Computed values

| crystal | space group | system | functional | remark | result |
|---|---|---|---|---|---|
| Ti$_4$NbGe$_3$ | #140 | - | DFT (PBEsol) | without LO-TO splitting | highest phonon wavenumber at q = 0 (without LO–TO splitting) 319 cm^-1 |
| BaCaPb | #62 | (100) surface plane, 8.8 Å film | r2SCAN meta-GGA | doubtful: the cells may differ in a second way, such as a distortion that only some of them made, so their differences needn't come from the stated change | WF 3.61 eV |
| Ca$_2$MgAsSb | #36 | - | HSE06 hybrid DFT | - | theoretical band gap 1.66 eV |
| La$_2$NiO$_4$ | #64 | Pb$_{\mathrm{La}}$, 12.5% Pb | PBEsol+DMFT | - | largest local d moment surviving at long times in the paramagnet 1.572 μ_B; largest equal-time local magnetic moment of any d shell 1.732 μ_B |
| RhClI$_2$ | #12 | - | PET-MAD-S 1.6+D3(BJ) (machine-learned potential) | - | isotropic shear modulus μ (Hill approximation) 12.10 GPa; E$_{Hill}$ 30.78 GPa; Poisson's ratio ν$_H$ in the Hill approximation 0.272 |
| Sr$_3$In$_2$As$_4$ | #12 | (110) surface plane, 12.1 Å film | DFT (PBEsol) | - | ionisation energy 3.68 eV |
| Fr$_4$OCl$_2$ | #139 | (100) surface plane, 11.6 Å film | HSE06 hybrid DFT | - | mean NN distance 3.037 angstrom; vertical distance between the film's topmost and bottommost nuclei 9.656 angstrom; minimum distance between any two atoms 2.679 angstrom |
| V3Mo4 | R-3 | - | r2SCAN meta-GGA | - | mean density of states in a window of roughly ±0.4 eV centred on E$_F$ 0.724 states/eV per atom |
| KAsF$_6$ | #12 | (001) surface plane, 12.6 Å film | HSE12 | - | ionisation energy 11.81 eV |
| Ca4Ag3Bi8 | P-4m2 | neutral Bi vacancy (site 2 of 4), 30-atom cell | BEEF-vdW | - | mean density of states in a window of roughly ±0.4 eV centred on E$_F$ 0.469 states/eV per atom |
| HfTi$_2$GeO$_8$ | #71 | - | r2SCAN+D3(BJ)-ATM | - | volume 10.6 Å3/atom |
| MgTi$_2$Sn | #123 | Au$_{\mathrm{Mg}}$, 1 in 8 | vdW-DF2 | doubtful: it includes the strain energy of another functional's geometry | energy of substitution -0.29 eV |
| Li$_2$LaBiSe$_4$ | #10 | Cl$_{\mathrm{Se}}$ (next to 2 Bi, 1 La and 3 Li), 1 in 16 | r2SCAN+D3(BJ) | doubtful | energy of substitution -0.15 eV |
| TaMo$_2$CN$_2$ | #187 | (11$\bar{2}$0) surface plane, 4.3 Å film | GAM | doubtful: it includes the strain energy of another functional's geometry | γ$_{surf}$ 2.61 J/m² |
| MgTi$_4$InC$_2$ | #187 | Au$_{\mathrm{Mg}}$, 1 in 4 | r2SCAN meta-GGA | - | energy of substitution -1.00 eV |
| Sb$_2$Te$_3$ | #43 | Pb$_{\mathrm{Sb}}$, 1 in 12 | SevenNet-l3i5 (machine-learned potential) | - | energy of substitution -0.52 eV |
| ordered SnS$_{1.25}$Te$_{0.75}$ | #6 | neutral S$_{\mathrm{Te}}$ (site 2 of 3), 24-atom cell, from the pure elements | DFT-LDA | doubtful: it includes the strain energy of another functional's geometry | defect formation enthalpy ΔH$_f$ -0.59 eV |
| LaAu$_6$Si$_2$ | #123 | neutral La$_{\mathrm{i}}$, 36-atom cell, from the pure elements | BEEF-vdW | doubtful: it includes the strain energy of another functional's geometry | defect formation enthalpy ΔH$_f$ 3.43 eV |
| ordered Ga$_{0.75}$Al$_{0.25}$As | #160 | neutral V$_{\mathrm{Al}}$ (site 1 of 2), 48-atom cell, from the pure elements | PET-OMAD-S (machine-learned potential) | - | defect formation enthalpy ΔH$_f$ 3.50 eV |
| FrCdP | #129 | (100) surface plane, 6.7 Å film | HSEsol+SOC | - | theoretical E$_g$^dir 0.866 eV |
| ordered Y$_2$Hf$_{0.5}$Zr$_{0.5}$O$_5$ | #2 | F$_{\mathrm{O}}$ (site 4 of 5), 1 in 20 | HSE06 hybrid DFT | - | theoretical widest band gap in the vicinity of the Fermi level 4.291 eV; theoretical E$_{gap}$ (HOMO-LUMO) 1.502 eV; total spin magnetic moment of the cell 1 μ_B; highest spin moment of any atom 0.202 μ_B |
| Ti$_4$RuCoCu$_2$ | #99 | - | r2SCAN meta-GGA | - | mean density of states in a window of roughly ±0.2 eV centred on E$_F$ 0.715 states/eV per atom; spin polarization near the Fermi level -0.45 %; highest spin moment of any atom 1.646 μ_B |
| SrSbAsO$_6$ | #149 | (11$\bar{2}$0) surface plane, 7.7 Å film | MACE-MPA-0 (machine-learned potential) | - | γ$_{surf}$ 0.99 J/m² |
| SmSeO3Cl | Pnma | - | DFT (PBEsol) | - | E$_{form}$ -1.89 eV/atom |
| BiRhF6 | R-3 | Pt substituting for Rh, 1 in 4 | r2SCAN meta-GGA | - | total spin magnetic moment of the cell 1 μ_B; highest spin moment of any atom 0.614 μ_B |
| HfPt$_6$Cu | #123 | neutral Pt$_{\mathrm{Cu}}$, 32-atom cell, from the pure elements | HSE06 hybrid DFT | doubtful: it includes the strain energy of another functional's geometry | defect formation enthalpy ΔH$_f$ 0.62 eV |
| Ga$_6$P$_3$AsSb$_2$ | #156 | neutral V$_{\mathrm{Sb}}$ (site 2 of 2), 36-atom cell, from the pure elements | PET-OMat-S (machine-learned potential) | - | defect formation enthalpy ΔH$_f$ 1.53 eV |
| Ru$_2$CuZn$_9$ | #123 | neutral Cu$_{\mathrm{Zn}}$ (site 3 of 4), 48-atom cell | r2SCAN meta-GGA | - | mean radial displacement of the defect's first coordination shell (positive outward) -0.019 angstrom; largest host-atom relaxation distance 0.067 angstrom |
| TaVSi2AsP | P4mm | - | GAM | - | volume 13.7 Å3/atom |
| TiNbW2N4 | Amm2 | neutral W vacancy (site 2 of 2), 24-atom cell | WC | - | mean density of states in a window of roughly ±0.4 eV centred on E$_F$ 0.240 states/eV per atom |
| Fe$_5$Ag$_2$Pt$_2$Ni | #25 | - | DFT (PBEsol) | - | mean density of states in a window of roughly ±0.4 eV centred on E$_F$ 0.774 states/eV per atom; spin polarization near the Fermi level -54.56 %; highest spin moment of any atom 2.864 μ_B |
| ZrNb3Al2C2 | P3m1 | N substituting for C (next to 3 Nb and 3 Zr), 1 in 8 | DFT (PBEsol) | - | energy of substitution -1.54 eV |